Simulation summary

loss of one F atom from adsorbed MoOF$_{4}$ to the Mo(110) surface, leaving MoOF$_{3}$* and F*; rev-vdW-DF2 (remark: this method puts whole depositions too far uphill); energy change of the surface reaction, each species adsorbed on its own -0.59 eV
bond-breaking step that turns adsorbed CH$_{3}$CHCHC(CH$_{3}$)O into adsorbed CH$_{3}$CCHC(CH$_{3}$)O plus hydrogen adatom on Al/Ni-terminated NiAl(110); optB88-vdW//rev-vdW-DF2 (remark: not checked against measurements); energy change of the surface reaction, each species adsorbed on its own 0.33 eV
CNC(CH3)NC* dissociation to CNC(CH2)NC* + H* on O/Rh(111) with 9.9 O atoms/nm², lateral cell area: 1.01 nm²; RPBE//rev-vdW-DF2 (remark: not checked against measurements; the layer rearranges into a higher form than its reference, and a lower one may exist; the search may have missed a lower arrangement of the layer); energy change of the surface reaction, each species adsorbed on its own 1.20 eV
adsorbed PF splitting into F* and P* on Si-terminated MnP-type RhSi(011) (cell axes ordered b < a < c); r²SCAN+rVV10//rev-vdW-DF2 (remark: not checked against measurements); energy change of the surface reaction, each species adsorbed on its own -1.43 eV
the reaction SiICH3* → SiCH3* + I* on Si-terminated PtSi(011) (axes b < a < c); RPBE//rev-vdW-DF2 (remark: not checked against measurements); energy change of the surface reaction, each species adsorbed on its own -0.40 eV
bond-breaking step that turns adsorbed CH$_{3}$CH$_{2}$CH$_{3}$ into adsorbed CH$_{3}$CH$_{2}$CH$_{2}$ plus hydrogen adatom on Al/Co-terminated CoAl(110); rev-vdW-DF2 (remark: not checked against measurements); energy change of the surface reaction, each species adsorbed on its own -0.23 eV
pristine (100) surface of TiN, reaction RuO4 → RuO4* (between the inhibitors) at a full inhibitor layer of benzotriazole (bound by benzotriazole → C6H4N3* + ½ H2; 5.0 per nm²), less one molecule per cell,, lateral cell area: 1.78 nm²; r²SCAN+rVV10 (remark: not checked against measurements); energy of the adsorbed products relative to the separated reactants -5.74 eV
amorphous Ta2O5 with 4.7 OH per nm², reaction O-H* + MoF6 → O-MoF5* + HF, 1.27 nm² cell; r²SCAN+rVV10 (remark: not checked against measurements; one patch of a glass that a learned potential made; other bonds change too; the slab has a lower form); energy of the adsorbed products relative to the separated reactants -1.87 eV; E(separated products) − E(separated reactants) -1.31 eV; by-product desorption energy 0.56 eV
bare WC(0001), ending in W, etch step ClF3(g) → Cl (on 3 W) + 3 F (each on 3 W) (ClF3 breaking its Cl-F bond), lateral cell area of 0.88 nm²; rev-vdW-DF2//r²SCAN+rVV10 (remark: not checked against measurements); E(product) − E(separated reactants) -12.46 eV
4H-SiC(000$\bar{1}$), otherwise H-terminated, reaction SiHCl(g) → SiHCl* (addition to dangling bonds; the Si atom bridges the two sites) at two neighbouring top atoms (bare C and bare C), 0.98 nm² slab cell; ωB97M-V//r²SCAN+rVV10 (remark: not checked against measurements); energy of the product relative to the separated reactants -5.06 eV
reaction Ru(C6H6)* + O* → Ru(cyclo[CCHCHCHCHCH])* + OH* on Ru(0001); rev-vdW-DF2 (remark: this method puts whole depositions too far uphill); energy change of the surface reaction, each species adsorbed on its own 0.51 eV
(001)-(2×1) surface of Si with a Ge surface layer one atom thick, clean away from the reaction site, reaction C(CH3)3* → H* + CH2C(CH3)2(g) (β-hydride elimination; the group's β H atom goes to a surface Ge atom that is two bonds from its site) at the two atoms of one dimer (Ge-C(CH3)3 and Ge-H), 2.36 nm² slab cell; RPBE//r²SCAN+rVV10 (remark: not checked against measurements; a state with two lone dangling bonds may have a lower, spin-polarized form; its electronic state is in doubt); reaction energy with products at infinite separation 1.11 eV; product desorption energy 0.21 eV
elementary step SiCl$_{3}$N(C(CH$_{3}$)(NCH$_{3}$))(CH$_{3}$)* → SiCl$_{3}$* + Me-amd* on the silicon-terminated (111) surface of CoSi$_{2}$, Me-amd: N,N'-dimethylacetamidinate; r²SCAN+rVV10//rev-vdW-DF2 (remark: not checked against measurements; a lower, chelated state may have been missed); energy change of the surface reaction, each species adsorbed on its own -1.44 eV
reaction HMe-amd* → Me-amd* + H* on Al/Sc-terminated Al3Sc(111), HMe-amd: N,N'-dimethylacetamidine, Me-amd: N,N'-dimethylacetamidinate; r²SCAN+rVV10//rev-vdW-DF2 (remark: not checked against measurements); energy change of the surface reaction, each species adsorbed on its own -0.57 eV
otherwise H-covered Si(001)-(2×1) with SB steps (rebonded), reaction SbH3(g) → SbH2* + H* (dissociative adsorption) at two neighbouring rebonded atoms at a step's foot (bare Si and bare Si), 4.73 nm² slab cell; RPBE//r²SCAN+rVV10 (remark: not checked against measurements); energy of the product relative to the separated reactants -2.38 eV
elementary step CH$_{3}$OH* + * → CH$_{2}$OH* + H* on NiSi$_{2}$(111) with Si termination; optB88-vdW//rev-vdW-DF2 (remark: not checked against measurements); energy change of the surface reaction, each species adsorbed on its own -0.20 eV
elementary step TiBr$_{4}$* + AlI$_{3}$* → AlBrI$_{3}$* + TiBr$_{3}$* on Al-terminated Al$_{3}$Ti(110); rev-vdW-DF2 (remark: this method puts whole depositions too far uphill; the program warned about an electronic state); energy change of the surface reaction, each species adsorbed on its own 1.12 eV
H abstraction from adsorbed cyclo[CH(SiH$_{2}$)CHCHCHCH] giving adsorbed cyclo[CH(SiH)CHCHCHCH] and adsorbed H on Ni-terminated δ-Ni$_{2}$Si(100) (b < a < c setting); optB88-vdW//rev-vdW-DF2 (remark: not checked against measurements); energy change of the surface reaction, each species adsorbed on its own 0.18 eV
reaction Ti(N(CH3)2)2Cl2* → Ti(N(CH3)2)Cl2* + N(CH3)2* on Al-terminated γ-TiAl(110); rev-vdW-DF2 (remark: this method puts whole depositions too far uphill); energy change of the surface reaction, each species adsorbed on its own 0.03 eV
clean Si(001)-2×1, with its top layer of Ge, reaction C (adatom) + Ge (top layer) → C (top layer) + Ge (adatom) (an adatom's exchange into the top layer), 2.36 nm² cell; r²SCAN+rVV10 (remark: not checked against measurements); E$_{rxn}$ -1.34 eV; reaction energy to the product, at the best site found -1.55 eV
loss of one H atom from adsorbed CH$_{2}$ to the Co(0001) surface, leaving CH* and H*; r²SCAN+rVV10//rev-vdW-DF2 (remark: not checked against measurements); energy change of the surface reaction, each species adsorbed on its own -0.24 eV
H-covered GaN(0001)-2×2 with N adatoms, reaction CH3(g) + H* → CH4(g) (abstraction by a radical) at a surface N adatom, 1.05 nm² cell; RPBE//r²SCAN+rVV10 (remark: not checked against measurements); E(separated products) − E(separated reactants) 0.00 eV; product-complex energy relative to the separated reactants (products adsorbed, not yet desorbed) 0.03 eV; product desorption energy -0.03 eV
dissociation of adsorbed Ru(C$_{6}$H$_{6}$) into adsorbed Ru and adsorbed C$_{6}$H$_{6}$ on the Al-terminated RuAl(100) surface; optB88-vdW//rev-vdW-DF2 (remark: this method puts whole depositions too far uphill); energy change of the surface reaction, each species adsorbed on its own 1.01 eV
methylated amorphous SiO2 (a model of SiOCH), with 2.8 Si-CH3 and 1.4 OH per nm², reaction O-H* + CoCp(CO)2 → O-Co(CO)2* + CpH (CoCp(CO)2 = dicarbonyl(cyclopentadienyl)cobalt), 1.45 nm² cell; HSE06-D3(BJ)//r²SCAN+rVV10 (remark: not checked against measurements; one patch of a glass that a learned potential made; the slab may have a lower form); energy of the adsorbed products relative to the separated reactants 0.67 eV
the reaction Cu(P(CH3)3)(acac)* → Cu(P(CH3)3)* + acac* on Cu(111), acac: acetylacetonate; rev-vdW-DF2 (remark: this method puts whole depositions too far uphill); energy change of the surface reaction, each species adsorbed on its own 0.33 eV
reaction Ir(CH2CHCHCH2)(Cp)* + O* → Ir(cyclo[CCHCHCHCH])(CH2CHCHCH2)* + OH* on Ir(211); rev-vdW-DF2 (remark: this method puts whole depositions too far uphill); energy change of the surface reaction, each species adsorbed on its own -1.57 eV
amorphous Si$_{3}$N$_{4}$ with 4.3×10¹⁴ cm⁻² NH$_{2}$ and 4.3×10¹⁴ cm⁻² NH, reaction N-H* + SiMe3(OMe) → N-SiMe3* + MeOH (SiMe3(OMe) = methoxytrimethylsilane), lateral cell area: 1.16 nm²; r²SCAN+rVV10 (remark: not checked against measurements; its edge-sharing tetrahedra may be unusually reactive; one patch of a glass that a learned potential made; the slab has a lower form); energy of the adsorbed products relative to the separated reactants -0.21 eV; E(separated products) − E(separated reactants) 0.21 eV; by-product desorption energy 0.42 eV
TiF* dissociation to Ti* + F* over the Si-terminated C54-TiSi$_{2}$(111) slab; RPBE//rev-vdW-DF2 (remark: this method puts whole depositions too far uphill); energy change of the surface reaction, each species adsorbed on its own 1.00 eV
conversion of Ta(NH$_{3}$)F$_{3}$* to Ta(NH$_{2}$)(HF)F$_{2}$* on N-terminated ε-TaN(10$\bar{1}$1); r²SCAN+rVV10//rev-vdW-DF2 (remark: this method puts whole depositions too far uphill); energy change of the surface reaction, each species adsorbed on its own 1.29 eV
Mo(NH$_{2}$)F$_{6}$* → Mo(NH$_{2}$)F$_{5}$* + F* on the Mo/N-terminated β-Mo$_{2}$N(001) surface; optB88-vdW//rev-vdW-DF2 (remark: this method puts whole depositions too far uphill); energy change of the surface reaction, each species adsorbed on its own -0.97 eV
a-Al$_{2}$O$_{3}$ (7.2 OH/nm²), reaction O-H* + GaMe3 → O-GaMe2* + CH4 (GaMe3 = trimethylgallium), lateral cell area: 1.11 nm²; r²SCAN+rVV10 (remark: not checked against measurements; one patch of a glass that a learned potential made; the slab has a lower form); energy of the adsorbed products relative to the separated reactants -2.53 eV; E(separated products) − E(separated reactants) -2.35 eV; by-product desorption energy 0.18 eV
a-TiO$_{2}$ (4.1 OH/nm²), reaction Ru(C6H6)(chd) → Ru(C6H6)* + chd (Ru(C6H6)(chd) = (benzene)(1,3-cyclohexadiene)ruthenium), lateral cell area: 1.46 nm²; optB88-vdW//r²SCAN+rVV10 (remark: not checked against measurements; its electronic state is in doubt; one patch of a glass that a learned potential made; other bonds change too); E(separated products) − E(separated reactants) 1.42 eV